| Formula | Symmetry | System | Functional | Remark | Result |
|---|---|---|---|---|---|
| MgScIr4 | F-43m, #216 | - | HSE06 | - | formation energy from the elements -0.54 eV per atom |
| IrCo6Ag5 | Cmmm, #65 | - | SevenNet-l3i5 (machine-learned potential) | - | V/N 14.2 A^3/atom |
| Sc3Hf2TaPt6 | Cmmm | - | HSE06 | - | V/N 18.0 A^3/atom |
| ZrPo | P6_3/mmc, #194 | uniaxial strain ε = +0.5% along [1-100] | HSE06 | - | lowest ω_opt(Γ) (< 0 if imaginary) 95.28 cm^-1 |
| W4MoGe3 | I4/mcm, #140 | - | r2SCAN | - | stiffness matrix element C33 382.2 GPa; stiffness matrix element C44 90.10 GPa; Poisson's ratio νH in the Hill approximation 0.320; polycrystalline P-wave velocity 5.197 km s⁻¹; shear sound speed (polycrystalline) 2.672 km s⁻¹; elastic Debye temperature θD 360.8 K |
| Ca4Ir2Ni2AlGa | C2, #5 | - | MACE-MPA-0 (machine-learned potential) | - | bulk elastic modulus 70 GPa |
| Sr3Al3Si2VO14 | P321, #150 | - | DD-r2SCANH | - | theoretical smallest direct gap 4.726 eV |
| C2N4O4Se3 | C2/c, #15 | - | GW (G0W0 from r2SCAN) | - | theoretical smallest direct gap 2.895 eV |
| Ir4HgAl3 | P4/mmm, #123 | - | SCAN+rVV10 | - | theoretical E_gap 0.00 eV |
| SrMg2Te3 | P-3m1, #164 | - | PBEsol | - | bulk elastic modulus 45 GPa |
| C14H14N4O6 | P-1 | +1.5% uniaxial strain along [100] | PET-MAD-S 1.6+D3(BJ) (machine-learned potential) | without LO-TO splitting | highest optical phonon frequency at Γ 3461 cm^-1 |
| Cs2Au2HfSe4 | C222, #21 | - | PET-OMat-S (machine-learned potential) | - | V/N 32.2 A^3/atom |
| Y2Ni3ZnGe4 | P-4m2, #115 | - | MACE-MPA-0 (machine-learned potential) | - | V/N 16.7 A^3/atom |
| Sc3TaCo4 | P4/mmm, #123 | - | TPSS | - | DOS near EF (about ±0.2 eV) 0.895 states/eV per atom |
| Ca4RhAg3 | R-3m, #166 | - | HSE06 | - | V/N 24.4 A^3/atom |
| titanium aluminum carbide 312 MAX phase | - | - | HSE03 | - | DOS near EF (about ±0.4 eV) 0.244 states/eV per atom |
| Mn2Fe2Pt3 | Imm2, #44 | - | r2SCAN | doubtful: it relaxed to a cell whose proportions differ from the given one's by over 8% | DOS near EF (about ±0.2 eV) 0.563 states/eV per atom; DOS spin polarization near EF -19.98 %; largest local magnetic moment (spin contribution) 3.889 μ_B |
| LuZr4TiGe4 | P4/m, #83 | - | r2SCAN | - | V/N 19.4 A^3/atom |
| AuS2Br | C222_1, #20 | - | r2SCAN+D3(BJ) | - | theoretical smallest direct gap 1.114 eV |
| CdGeI4 | C2/m, #12 | - | rev-vdW-DF2 | - | theoretical E_gap 1.82 eV |
| B5Al3PSb7 | Pmm2, #25 | uniaxial strain ε = -0.8% along [100] | PBEsol | - | DOS near EF (about ±0.4 eV) 0.112 states/eV per atom; energy relative to the unstrained structure 0.374 meV/atom; longitudinal stress in uniaxial tension (+) or compression (−) -0.660 GPa |
| Ni2AgCu2Al5 | C2/m, #12 | (010) plane strained biaxially by +1.2% | r2SCAN | - | unit-cell edge length a 12.25 Å; lattice parameter b 4.008 Å; c 6.896 Å; theoretical density 5.704 g/cc; average nearest-neighbor distance 2.466 Å; minimum first-shell distance around Ni 2.402 Å |
| Rh3Ga | Fm-3m | - | LDA (VWN) | - | magnetic moment per atom 0.00 μB per atom |
| SiP2O6F2 | P-3, #147 | (0001) plane strained biaxially by +0.75% | rev-vdW-DF2 | - | CBM effective mass 0.55 m_e |